{"formula": "monoclinic C6H14S5", "sg": "C2", "case": "under 3 GPa pressure", "xc": "r²SCAN+D3(BJ)", "volume per atom [A^3/atom]": 9.7}